Calculated properties

Sm4Cd2PdPtO12 [No. 2] / r2SCAN / formation energy: -2.34 eV/atom
Ca3Y3Ir4Ge2Si4 [No. 38] / r2SCAN / formation energy: -0.96 eV/atom
Zn3AsTe2 [Cc] / r2SCAN / formation energy: -0.35 eV/atom
ScCrO4Cl [C2/m] / r2SCAN / formation energy: -2.38 eV/atom
Zn2ZrTiN4 [No. 156] / HSEsol / formation energy: -1.03 eV/atom
Zn5In4Ga4S17 [I-4] / r2SCAN+rVV10 / formation energy: -0.83 eV/atom
Ba4Bi2Se [I-42d] / r2SCAN / formation energy: -1.52 eV/atom
GeSeS [No. 2] / r2SCAN+D4 / formation energy: -0.34 eV/atom
Ge7Si [No. 215] / r2SCAN / formation energy: 0.00 eV/atom
CsDyRu4Ge2As2 [No. 123] / r2SCAN / formation energy: -0.62 eV/atom
Ge7SiO16 [No. 3] / r2SCAN / formation energy: -1.90 eV/atom
TlAg2Zn2(AsO4)3 [No. 142] / r2SCAN / formation energy: -1.18 eV/atom
RbZr2Ir3Pd2Al2As2 [No. 164] / r2SCAN / formation energy: -0.93 eV/atom
Cu15Sb4BTe20 [P-4] / r2SCAN / formation energy: -0.07 eV/atom
Ti5N6 [P3] / r2SCAN / formation energy: -1.76 eV/atom
Hf10Ta2Be4HgSi8Te4 [C2/m] / r2SCAN+rVV10 / formation energy: -0.73 eV/atom